Compound & System & Method & Total spin population on the C atoms [electrons] & Total spin population on the F atoms [electrons] & Total spin population on the Si atoms [electrons] \\
\hline
4H-SiC & fluorine–silicon complex ($\mathrm{F_{C}}$–$\mathrm{Si_{C}}$), 4H structure, complex on a C k-site and a second C k-site, net charge 0, spin state S = 1/2, approximate point group C1 & PBEsol on HSE06 geometries & 0.29 & 0.05 & 0.66 \\